BaMg2RhGa in P4/mmm was studied in r2SCAN, where its plasma frequency equals 3.22 eV, its rms Fermi velocity equals 5.20 ×10⁵ m/s, its resistivity times mean free path equals 27.4 ×10⁻¹⁶ Ω m², its lowest plasma frequency equals 2.83 eV, its highest plasma frequency equals 3.89 eV and its resistivity times mean free path along best axis equals 17.8 ×10⁻¹⁶ Ω m².
Bi6NbO12 in R-3 was studied in r2SCAN, where its plasma frequency equals 1.46 eV, its rms Fermi velocity equals 1.49 ×10⁵ m/s, its resistivity times mean free path equals 39.1 ×10⁻¹⁶ Ω m², its lowest plasma frequency equals 0.93 eV, its highest plasma frequency equals 1.66 eV and its resistivity times mean free path along best axis equals 31.4 ×10⁻¹⁶ Ω m².
Within r2SCAN, Ti4Cr9 in R-3m is found to have a plasma frequency of 2.82 eV, a rms Fermi velocity of 2.64 ×10⁵ m/s, a resistivity times mean free path of 19.3 ×10⁻¹⁶ Ω m², a lowest plasma frequency of 1.74 eV, a highest plasma frequency of 3.23 eV and a resistivity times mean free path along best axis of 15.5 ×10⁻¹⁶ Ω m².
BaYCo4P4 in P4/mmm was studied in r2SCAN, where its plasma frequency equals 3.70 eV, its rms Fermi velocity equals 4.27 ×10⁵ m/s, its resistivity times mean free path equals 16.6 ×10⁻¹⁶ Ω m², its lowest plasma frequency equals 2.12 eV, its highest plasma frequency equals 4.27 eV and its resistivity times mean free path along best axis equals 12.8 ×10⁻¹⁶ Ω m².
Within r2SCAN, La5RuGa2 in Pbam is found to have a plasma frequency of 2.11 eV, a rms Fermi velocity of 2.45 ×10⁵ m/s, a resistivity times mean free path of 28.9 ×10⁻¹⁶ Ω m², a lowest plasma frequency of 2.03 eV, a highest plasma frequency of 2.25 eV and a resistivity times mean free path along best axis of 27.6 ×10⁻¹⁶ Ω m².
Zn3Ga2 in R-3m was studied in r2SCAN, where its plasma frequency equals 10.10 eV, its rms Fermi velocity equals 15.4 ×10⁵ m/s, its resistivity times mean free path equals 7.77 ×10⁻¹⁶ Ω m², its lowest plasma frequency equals 9.46 eV, its highest plasma frequency equals 10.40 eV and its resistivity times mean free path along best axis equals 7.31 ×10⁻¹⁶ Ω m².
Within r2SCAN, InGa2Al2 in P4/mbm is found to have a plasma frequency of 8.95 eV, a rms Fermi velocity of 12.3 ×10⁵ m/s, a resistivity times mean free path of 8.03 ×10⁻¹⁶ Ω m², a lowest plasma frequency of 7.84 eV, a highest plasma frequency of 10.83 eV and a resistivity times mean free path along best axis of 5.91 ×10⁻¹⁶ Ω m².
LaYScMg in F-43m was studied in r2SCAN, where its plasma frequency equals 2.74 eV, its rms Fermi velocity equals 2.55 ×10⁵ m/s, its resistivity times mean free path equals 18.4 ×10⁻¹⁶ Ω m² and its spin polarisation of current equals -1 %.
Within r2SCAN, Nd2NiGa12 in P4/nbm is found to have a plasma frequency of 3.90 eV, a rms Fermi velocity of 6.76 ×10⁵ m/s, a resistivity times mean free path of 26.1 ×10⁻¹⁶ Ω m², a lowest plasma frequency of 2.45 eV, a highest plasma frequency of 4.45 eV and a resistivity times mean free path along best axis of 20.9 ×10⁻¹⁶ Ω m².
Dy5Ni2In4 in Pbam was studied in r2SCAN, where its plasma frequency equals 2.89 eV, its rms Fermi velocity equals 3.34 ×10⁵ m/s, its resistivity times mean free path equals 22.1 ×10⁻¹⁶ Ω m², its lowest plasma frequency equals 1.77 eV, its highest plasma frequency equals 4.00 eV and its resistivity times mean free path along best axis equals 13.4 ×10⁻¹⁶ Ω m².
BaZnBiAs in I4/mmm was studied in r²SCAN+rVV10, where its plasma frequency equals 3.85 eV, its rms Fermi velocity equals 11.3 ×10⁵ m/s, its resistivity times mean free path equals 45.7 ×10⁻¹⁶ Ω m², its lowest plasma frequency equals 1.11 eV, its highest plasma frequency equals 4.65 eV and its resistivity times mean free path along best axis equals 33.9 ×10⁻¹⁶ Ω m².
Ti3Ni2Pd2As4 in Pm was studied in r2SCAN, where its plasma frequency equals 1.11 eV, its rms Fermi velocity equals 2.00 ×10⁵ m/s, its resistivity times mean free path equals 85.7 ×10⁻¹⁶ Ω m², its lowest plasma frequency equals 0.99 eV, its highest plasma frequency equals 1.26 eV and its resistivity times mean free path along best axis equals 69.0 ×10⁻¹⁶ Ω m².
Zr2SnGeTe2 in P-4m2 was studied in r2SCAN, where its plasma frequency equals 1.86 eV, its rms Fermi velocity equals 4.68 ×10⁵ m/s, its resistivity times mean free path equals 72.5 ×10⁻¹⁶ Ω m², its lowest plasma frequency equals 0.85 eV, its highest plasma frequency equals 2.20 eV and its resistivity times mean free path along best axis equals 53.7 ×10⁻¹⁶ Ω m².
Within r²SCAN+rVV10, La3YAs4 in Cmmm is found to have a plasma frequency of 0.61 eV, a rms Fermi velocity of 3.16 ×10⁵ m/s, a resistivity times mean free path of 459 ×10⁻¹⁶ Ω m², a lowest plasma frequency of 0.58 eV, a highest plasma frequency of 0.66 eV and a resistivity times mean free path along best axis of 390 ×10⁻¹⁶ Ω m².
V5SiC2 in I4/mcm was studied in r2SCAN, where its plasma frequency equals 3.35 eV, its rms Fermi velocity equals 3.44 ×10⁵ m/s, its resistivity times mean free path equals 15.8 ×10⁻¹⁶ Ω m², its lowest plasma frequency equals 3.12 eV, its highest plasma frequency equals 3.77 eV and its resistivity times mean free path along best axis equals 13.3 ×10⁻¹⁶ Ω m².
Ag2InGa2 in P63/mmc was studied in r2SCAN, where its plasma frequency equals 6.89 eV, its rms Fermi velocity equals 11.1 ×10⁵ m/s, its resistivity times mean free path equals 11.9 ×10⁻¹⁶ Ω m², its lowest plasma frequency equals 5.21 eV, its highest plasma frequency equals 7.59 eV and its resistivity times mean free path along best axis equals 9.82 ×10⁻¹⁶ Ω m².